Calculated properties

compound	symmetry	functional	remark	result	measured
GeSSe	Cc	DFT-PBEsol	-	isotropic shear modulus μ (Hill approximation) 12.48 GPa; isotropic Young's modulus in the Voigt–Reuss–Hill (VRH) scheme 30.84 GPa; Poisson's ratio (Voigt–Reuss–Hill average) 0.236; polycrystalline longitudinal elastic wave velocity v_l 2.995 km/s; polycrystalline shear wave velocity 1.761 km/s	-
Mg3Cd2HgS6	P3m1	PET-OMat-S (machine-learned potential)	-	isotropic shear modulus μ (Hill approximation) 17.78 GPa; isotropic Young's modulus in the Voigt–Reuss–Hill (VRH) scheme 48.02 GPa; second-order elastic constant C11 78.04 GPa; second-order elastic constant C12 44.57 GPa; second-order elastic constant C13 38.14 GPa; second-order elastic constant C33 82.21 GPa	-
HgZn5S3Se3	P3m1	Stillinger-Weber (force field)	-	isotropic shear modulus μ (Hill approximation) 29.48 GPa; isotropic Young's modulus in the Voigt–Reuss–Hill (VRH) scheme 78.30 GPa; second-order elastic constant C11 115.8 GPa; second-order elastic constant C12 55.28 GPa; second-order elastic constant C13 53.88 GPa; second-order elastic constant C33 125.3 GPa	-
La3GaO	P4/mmm	MACE-MPA-0 (machine-learned potential)	doubtful: it relaxed to a cell whose proportions differ from the given one's by over 8%	isotropic shear modulus μ (Hill approximation) 21.78 GPa; isotropic Young's modulus in the Voigt–Reuss–Hill (VRH) scheme 58.20 GPa; second-order elastic constant C11 84.14 GPa; second-order elastic constant C12 40.42 GPa; second-order elastic constant C13 52.83 GPa; second-order elastic constant C33 72.68 GPa	-
In2Ga3AlN6	P3m1	PET-MAD-S 1.6 (machine-learned potential)	-	isotropic shear modulus μ (Hill approximation) 86.42 GPa; isotropic Young's modulus in the Voigt–Reuss–Hill (VRH) scheme 222.1 GPa; second-order elastic constant C11 292.9 GPa; second-order elastic constant C12 117.1 GPa; second-order elastic constant C13 94.31 GPa; second-order elastic constant C33 355.1 GPa	-
Ta2Fe2Ir3Rh	Fmmm	MACE-MPA-0 (machine-learned potential)	-	isotropic shear modulus μ (Hill approximation) 139.7 GPa; isotropic Young's modulus in the Voigt–Reuss–Hill (VRH) scheme 359.0 GPa; Poisson's ratio (Voigt–Reuss–Hill average) 0.285; polycrystalline longitudinal elastic wave velocity v_l 5.284 km/s; polycrystalline shear wave velocity 2.899 km/s; θ_D from elastic constants 395.6 K	-
TiCuAl3	P3m1	PET-MAD-S 1.6 (machine-learned potential)	-	isotropic shear modulus μ (Hill approximation) 60.33 GPa; isotropic Young's modulus in the Voigt–Reuss–Hill (VRH) scheme 151.7 GPa; second-order elastic constant C11 181.7 GPa; second-order elastic constant C12 72.97 GPa; second-order elastic constant C13 56.98 GPa; second-order elastic constant C33 201.7 GPa	-
Co2Pd5Pt	I4/mmm	PET-OMat-S (machine-learned potential)	-	isotropic shear modulus μ (Hill approximation) 67.13 GPa; isotropic Young's modulus in the Voigt–Reuss–Hill (VRH) scheme 176.8 GPa; highest zone-center phonon frequency of the computed cell 241.4 1/cm; Poisson's ratio (Voigt–Reuss–Hill average) 0.316; polycrystalline longitudinal elastic wave velocity v_l 4.533 km/s; polycrystalline shear wave velocity 2.349 km/s	-
Ir2CuSn	Fm-3m	PET-OMat-S (machine-learned potential)	-	isotropic shear modulus μ (Hill approximation) 69.79 GPa; isotropic Young's modulus in the Voigt–Reuss–Hill (VRH) scheme 188.0 GPa; second-order elastic constant C11 259.7 GPa; second-order elastic constant C12 176.7 GPa; second-order elastic constant C44 98.91 GPa; Poisson's ratio (Voigt–Reuss–Hill average) 0.347	-
ordered Zr2Ge0.5Si0.5	I422	PET-MAD-S 1.6 (machine-learned potential)	-	isotropic shear modulus μ (Hill approximation) 69.85 GPa; isotropic Young's modulus in the Voigt–Reuss–Hill (VRH) scheme 173.3 GPa; second-order elastic constant C11 191.2 GPa; second-order elastic constant C12 72.24 GPa; second-order elastic constant C13 70.51 GPa; second-order elastic constant C33 193.4 GPa	-
RbLiMg3O4	Cm	SevenNet-0+D3(BJ) (machine-learned potential)	-	isotropic shear modulus μ (Hill approximation) 41.12 GPa; isotropic Young's modulus in the Voigt–Reuss–Hill (VRH) scheme 103.4 GPa; Poisson's ratio (Voigt–Reuss–Hill average) 0.257; polycrystalline longitudinal elastic wave velocity v_l 6.147 km/s; polycrystalline shear wave velocity 3.515 km/s; θ_D from elastic constants 498.2 K	-
YAu5	F-43m	SevenNet-0 (machine-learned potential)	-	isotropic shear modulus μ (Hill approximation) 18.03 GPa; isotropic Young's modulus in the Voigt–Reuss–Hill (VRH) scheme 51.45 GPa; second-order elastic constant C11 130.2 GPa; second-order elastic constant C12 109.9 GPa; second-order elastic constant C44 26.53 GPa; Poisson's ratio (Voigt–Reuss–Hill average) 0.426	-
Sc4MoWN8	F222	MACE-MPA-0+D3(BJ) (machine-learned potential)	-	isotropic shear modulus μ (Hill approximation) 42.83 GPa; isotropic Young's modulus in the Voigt–Reuss–Hill (VRH) scheme 116.6 GPa; highest zone-center phonon frequency of the computed cell 864.0 1/cm; ΔH_mix relative to Sc2WN4 (Fddd) and Sc2MoN4 (Fddd) -3.092 meV per atom; Poisson's ratio (Voigt–Reuss–Hill average) 0.362; polycrystalline longitudinal elastic wave velocity v_l 6.114 km/s	-
NbWAl	Cmcm	PET-OMat-S (machine-learned potential)	-	isotropic shear modulus μ (Hill approximation) 61.09 GPa; isotropic Young's modulus in the Voigt–Reuss–Hill (VRH) scheme 165.0 GPa; Poisson's ratio (Voigt–Reuss–Hill average) 0.351; polycrystalline longitudinal elastic wave velocity v_l 5.117 km/s; polycrystalline shear wave velocity 2.453 km/s; θ_D from elastic constants 322.2 K	-
Na2LiPO4	I-42m	MACE-MPA-0 (machine-learned potential)	-	isotropic shear modulus μ (Hill approximation) 24.26 GPa; isotropic Young's modulus in the Voigt–Reuss–Hill (VRH) scheme 63.96 GPa; second-order elastic constant C11 78.04 GPa; second-order elastic constant C12 36.79 GPa; second-order elastic constant C13 48.23 GPa; second-order elastic constant C33 124.0 GPa	-
Ba6MgZnO8	R32	rigid-ion Morse (force field)	-	isotropic shear modulus μ (Hill approximation) 30.13 GPa; isotropic Young's modulus in the Voigt–Reuss–Hill (VRH) scheme 77.28 GPa; highest zone-center phonon frequency of the computed cell 658.6 1/cm; ΔH_mix relative to Ba3ZnO4 (R-3c) and Ba3MgO4 (R-3c) 0.017 meV per atom; Poisson's ratio (Voigt–Reuss–Hill average) 0.283; polycrystalline longitudinal elastic wave velocity v_l 4.172 km/s	-
V3Ag	Pm-3n	DFT-r2SCAN	doubtful	isotropic shear modulus μ (Hill approximation) 74.61 GPa; isotropic Young's modulus in the Voigt–Reuss–Hill (VRH) scheme 195.7 GPa; second-order elastic constant C11 319.4 GPa; second-order elastic constant C12 99.90 GPa; second-order elastic constant C44 57.36 GPa; Poisson's ratio (Voigt–Reuss–Hill average) 0.311	-
Cd6SSe2Te3	Pm	MACE-MPA-0 (machine-learned potential)	-	isotropic shear modulus μ (Hill approximation) 13.33 GPa; isotropic Young's modulus in the Voigt–Reuss–Hill (VRH) scheme 35.76 GPa; Poisson's ratio (Voigt–Reuss–Hill average) 0.342; polycrystalline longitudinal elastic wave velocity v_l 3.230 km/s; polycrystalline shear wave velocity 1.585 km/s; θ_D from elastic constants 166.0 K	-
Ba2SrSnO	P4/mmm	DFT-r2SCAN	-	isotropic shear modulus μ (Hill approximation) 30.16 GPa; isotropic Young's modulus in the Voigt–Reuss–Hill (VRH) scheme 73.19 GPa; highest zone-center phonon frequency of the computed cell 208.0 1/cm; ΔH_mix relative to Ba3SnO (Pm-3m) and Sr3SnO (Pm-3m) 23.38 meV per atom; Poisson's ratio (Voigt–Reuss–Hill average) 0.213; polycrystalline longitudinal elastic wave velocity v_l 3.944 km/s	-
zinc-blende ZnS	F-43m	PET-MAD-S 1.6 (machine-learned potential)	-	isotropic shear modulus μ (Hill approximation) 34.37 GPa; isotropic Young's modulus in the Voigt–Reuss–Hill (VRH) scheme 89.44 GPa; second-order elastic constant C11 102.8 GPa; second-order elastic constant C12 61.05 GPa; second-order elastic constant C44 47.97 GPa; Poisson's ratio (Voigt–Reuss–Hill average) 0.301	shear modulus = 31.2 GPa (β), Young's modulus = 74.5 GPa (Cleartran), C11 = 107.9 GPa (cubic, single crystal, 298 K), C12 = 66.6 GPa (zincblende), C44 = 44.83 GPa (zinc blende), Poisson's ratio = 0.32 (polycrystal, 293 K, multispectral grade)
NiRh2	I4/mmm	PET-OMat-S (machine-learned potential)	-	isotropic shear modulus μ (Hill approximation) 113.7 GPa; isotropic Young's modulus in the Voigt–Reuss–Hill (VRH) scheme 291.5 GPa; second-order elastic constant C11 383.0 GPa; second-order elastic constant C12 127.6 GPa; second-order elastic constant C13 174.6 GPa; second-order elastic constant C33 287.8 GPa	-
AlInP2	Cm	DFT-r2SCAN	-	isotropic shear modulus μ (Hill approximation) 41.40 GPa; isotropic Young's modulus in the Voigt–Reuss–Hill (VRH) scheme 105.7 GPa; highest zone-center phonon frequency of the computed cell 424.1 1/cm; ΔH_mix relative to InP (P63mc) and AlP (P63mc) 18.87 meV per atom; Poisson's ratio (Voigt–Reuss–Hill average) 0.277; H_V (empirical estimate) 6.252 GPa	-
CdIn2GeAs4	I-42m	SG4	-	isotropic shear modulus μ (Hill approximation) 25.98 GPa; isotropic Young's modulus in the Voigt–Reuss–Hill (VRH) scheme 67.92 GPa; second-order elastic constant C11 82.92 GPa; second-order elastic constant C12 46.71 GPa; second-order elastic constant C13 47.75 GPa; second-order elastic constant C33 77.65 GPa	-
PbSn3Se3S	Amm2	SOGGA11	-	isotropic shear modulus μ (Hill approximation) 30.82 GPa; isotropic Young's modulus in the Voigt–Reuss–Hill (VRH) scheme 79.70 GPa; highest zone-center phonon frequency of the computed cell 192.5 1/cm; Poisson's ratio (Voigt–Reuss–Hill average) 0.293; polycrystalline longitudinal elastic wave velocity v_l 3.955 km/s; polycrystalline shear wave velocity 2.140 km/s	-